| Formula | Symmetry | Method | Result |
|---|---|---|---|
| Mg2FeTa2O8 | C2/c, #15 | r2SCAN+U | ΔE to next VB (same spin) 0.00 eV; separation of the valence-band edges of the two spin channels 1.21 eV |
| MgPd2PtB | P4/mmm | DFT-r2SCAN | ε2 at 0.5 eV excluding the intraband (Drude) term 29; ε2 at 0.75 eV excluding the intraband (Drude) term 18; ε2 at 1 eV excluding the intraband (Drude) term 15; ε2 at 1.25 eV excluding the intraband (Drude) term 14; ε2 at 1.5 eV excluding the intraband (Drude) term 22; ε2 at 2 eV excluding the intraband (Drude) term 30 |
| K2Sr3Si3O10 | C2/c, #15 | DFT-r2SCAN | average K Bader charge 0.84 e; average Sr Bader charge 1.64 e; average Si Bader charge 3.30 e; average O Bader charge -1.65 e |
| Rb3H2I3 | P-1, #2 | r2SCAN+rVV10 | E_form -1.24 eV atom⁻¹ |